PET-MAD-S 1.6 (machine-learned potential) predicts that Hf2ZrVN4 in R3m has a bulk modulus B0 of 233 GPa.
HSE06 hybrid DFT gives a neutral O-site vacancy (site 2 of 2) in LiCO2 in P21/c, #14 (32-atom host supercell) (remark: doubtful) a calculated largest energy gap near the Fermi level of 2.977 eV.
r2SCAN meta-GGA predicts that a neutral Se-on-Cr antisite in CrSbSe in P213 (24-atom cell) has a mean outward relaxation of the nearest neighbours around the defect of 0.193 Å and a largest atomic shift in the host crystal of 0.203 Å.
EV93 predicts that a (110)-oriented Rh4Co surface in I4/m, #87 (12.5 Å thick film) (remark: doubtful) has a work function of 4.0 eV.
r2SCAN meta-GGA gives a neutral Sn vacancy in BaMg6Sn2 in P4/mmm (36-atom cell) a density of states within about 0.4 eV of the Fermi energy of 0.327 states/eV per atom.
rVV10 gives a sheet of Ga2TeSe in Pnma (2 layers) a cleaving energy of 0.3 J/m2.
r2SCAN+rVV10 gives a (100)-oriented LaCuNiGe2 surface in P4/nmm, #129 (4.2 Å thick film) a work function of 3.0 eV.
HSE06 hybrid DFT predicts that Sm6O6TeS2 in P-31m, #162 has a maximum atom-resolved spin moment of 4.903 μ_B.
optPBE-vdW gives the (110) surface of GaAsO4 in C2221 (15.0 Å film) an ionisation energy of 8.8 eV.
r2SCAN meta-GGA gives a (11-20)-oriented FeCo4Ni3 surface in R3m, #160 (4.9 Å thick film) a surface energy per unit area of 2.5 J/m2.
HSE06 hybrid DFT predicts that a neutral Te vacancy (site 2 of 2) in BaSrTe2 in R3m (28-atom cell) has a maximum atom-resolved spin moment of 0.000 μ_B.
r2SCAN meta-GGA predicts that a Ti dopant on an In site (site 2 of 2) in In3Te4 in R-3m, #166 (on 1 of 12 sublattice sites) has a density of states within about 0.4 eV of the Fermi energy of 0.290 states/eV per atom.